r²SCAN run on Al2ZnAu2 (010) surface (Pmmn) finished: E_vac − EF = 4.62 eV
r2SCAN+U run on Ti2VO4 (Cmmm) finished: net magnetic moment μ = 0.00 μB per atom
r²SCAN run on Fe5Si (P-3m1) finished: modulus of elasticity in shear = 50 GPa, E = 138 GPa
r2SCANh, of the electrons alone, at long wavelengths run on AgLuTe2 (P3m1) finished: Δn = 0.066, optical index n = 2.814
derived from AMSET without the carriers' screening of phonons (r2SCAN's bands fitted to HSE06's, with spin-orbit coupling), and from the phonons' Boltzmann equation (r2SCAN+rVV10) run on Bi3AlS6 (Cmc21) finished: peak p-type ZT at 600 K with the lattice thermal conductivity scaled from 300 K = 0.856
Boltzmann equation in r2SCAN+U run on V2Si2O7 (P-1) finished: wave-like tunneling fraction of the lattice thermal conductivity at room temperature from the Boltzmann transport equation with r2SCAN+U = 5.68 %, r2SCAN+U BTE mode-averaged phonon linewidth normalized by frequency at room temperature = 2.19 %
r²SCAN run on AlNb4C3 MAX phase finished: formation energy per atom = -0.65 eV/atom
r²SCAN run on Ga2InY2 (110) surface (P4/mbm) finished: E_surf = 1.24 J/m2
r²SCAN run on CaSe2 (I4/mcm) finished: net magnetic moment μ = 0.00 μB per atom
r2SCAN+U run on ZrCrSbO6 (P42nm) finished: incompressibility = 213 GPa
HSE06, on the structure from r2SCAN+rVV10 run on Ba(N3)2 (barium azide) (P21/m) finished: HSE06 electronic dielectric constant = 2.94
r2SCANh run on Ti3Cd2O8 (P63mc) finished: formation energy per atom = -2.69 eV/atom
GGA-PBEsol run on Sr11In3Ga4 (Fm-3m) finished: V/N = 34.9 A^3/atom
r2SCAN+U run on PdMnNd2O6 (P21/c) (remark: 4f moments left out) finished: net magnetic moment μ = 0.00 μB per atom
r²SCAN run on MgCr2Se4 (C2/m), temperature: 300 (remark: without scattering by spins) finished: κL along the highest-κ direction at room temperature (r2SCAN, BTE) = 8.99 W m⁻¹ K⁻¹, direction-averaged phonon thermal conductivity of the isotopically pure crystal at room temperature from the Boltzmann transport equation with r2SCAN = 6.38 W m⁻¹ K⁻¹, lattice thermal conductivity along the a axis at room temperature from the Boltzmann transport equation with r2SCAN = 3.80 W m⁻¹ K⁻¹, phonon thermal conductivity along b at room temperature from r²SCAN Boltzmann transport calculations = 8.99 W m⁻¹ K⁻¹, lattice contribution to the c-axis thermal conductivity at room temperature from Boltzmann transport theory at the r2SCAN level = 6.54 W m⁻¹ K⁻¹
r²SCAN run on sulvanite-type copper tantalum telluride (110) surface finished: E_surf = 0.53 J/m2
r2SCAN, for the best-conducting or the mean polarisation run on D03 Fe3Ge (remark: above a zero of ε1 at 1.29 eV that is too damped to count) finished: first plasmon energy Ep (best-conducting or mean polarisation) = 21.23 eV
r2SCAN+D4 run on ordered Bi2Te2.5S0.5 (Cm) finished: modulus of elasticity in shear = 17 GPa, E = 41 GPa
r²SCAN run on CrRh3 (Pm-3m) finished: net magnetic moment μ = 0.00 μB per atom
r²SCAN run on CuIrHf (Cmcm) finished: calculated bandgap energy = 0.00 eV
r2SCAN+rVV10 run on Co2YGe2 (I4/mmm) finished: net magnetic moment μ = 0.00 μB per atom
r²SCAN run on LaNi4Pt (Cmmm), (131) surface finished: E_surf = 1.82 J/m2
Boltzmann equation in r2SCAN+U run on Sn2MnO6 (Pbcn), temperature: 300 finished: mean fractional phonon linewidth ⟨Γ/ω⟩ at room temperature from r²SCAN+U = 0.7 %, wave-like tunneling fraction of the lattice thermal conductivity at room temperature from the Boltzmann transport equation with r2SCAN+U = 2.61 %
HSE06 run on monoclinic wolframite scandium niobate, temperature: 300 finished: BTE-calculated κ_latt in the direction of easiest heat flow at room temperature (DFT-HSE06) = 10.81 W m⁻¹ K⁻¹, isotopically pure mean κL at room temperature (HSE06, BTE) = 8.51 W m⁻¹ K⁻¹, 4-phonon scattering normalised by total scattering for heat-transporting modes at room temperature (phonon Boltzmann equation, HSE06 hybrid DFT) = 4.0 %, MFP below which phonons contribute 50% of κ_lat at room temperature (HSE06, BTE) = 24.1 nm, a-axis lattice thermal conductivity at room temperature (BTE, HSE06) = 8.80 W m⁻¹ K⁻¹, phononic thermal conductivity κph parallel to the crystallographic b axis at room temperature from the BTE at the HSE06 level = 5.90 W m⁻¹ K⁻¹